We ran WC on the (001) surface of Zn2WO4 (C2/c) (10.8 Å film) (remark: doubtful: the cells may differ in a second way, such as a distortion that only some of them made, so their differences needn't come from the stated change) and found that its E_vac − E_CBM is 3.13 eV.

We ran DFT (PBEsol) on the neutral Te vacancy (site 4 of 4) in a sheet of Ga6Te4SeS (60-site supercell) (remark: doubtful) and found that its E_vac − E_CBM is 4.30 eV.

When tetragonal Hf3Zn2 (P4/mmm, no. 123) is calculated with PET-MAD-S 1.6 (machine-learned potential) (remark: without LO-TO splitting), the top zone-centre optical mode is 169 cm^-1.

When a (11-20) surface slab of MgZn3Te4 (film thickness ~11 Å) is calculated with r2SCAN meta-GGA, the ionization energy is 5.60 eV.

We ran HSE06 hybrid DFT on S at the O position (next to 2 Cu) in orthorhombic Ba2CuO3 (Immm, no. 71) (1/15 substitution) (remark: doubtful: it includes the strain energy of another functional's geometry) and found that its substitution energy is 1.96 eV.

When Sn substituting for Ir in A15 V3Ir (Pm-3n) (1 in 8) is calculated with r2SCAN+SOC, the electronic DOS in a window of about ±0.4 eV centered on the Fermi energy is 0.815 states/eV per atom.

When hexagonal YRh2Sn (P63/mmc, no. 194) is calculated with DFT (PBEsol), the electronic DOS in a window of about ±0.2 eV centered on the Fermi energy is 0.737 states/eV per atom, the Voigt–Reuss–Hill shear modulus is 44.00 GPa, the Young's modulus E in the Hill approximation is 118.8 GPa, the C11 is 213.6 GPa, the C12 is 117.7 GPa and the C13 is 96.44 GPa.

We ran DFT (PBEsol) on trigonal In2Sn7 (P-31m, no. 162) and found that its lowest zone-center optical phonon frequency (negative if imaginary) is 17.66 cm^-1.

When the (010) surface of W2NiB2 (Immm) (4.5 Å film) is calculated with DFT (PBEsol) (remark: doubtful), the electronic DOS in a window of about ±0.2 eV centered on the Fermi energy is 0.190 states/eV per atom.

When Sr at the Gd position in cubic gadolinium titanate (Gd2Ti2O7) (Fd-3m, no. 227) (1/8 substitution) is calculated with r2SCAN meta-GGA, the net magnetic moment of the simulation cell (spin only) is 48 μ_B and the maximum local spin moment is 6.893 μ_B.

We ran PET-OMat-S (machine-learned potential) on trigonal La6RhCo2 (P-31m, no. 162) and found that its average volume per atom is 32.1 Å³ per atom.

We ran r2SCAN meta-GGA on Cs at the K position in rhombohedral potassium hexafluorobromate(V) (KBrF6) (R-3m, no. 166) (1/8 substitution) and found that its substitution energy is -0.04 eV.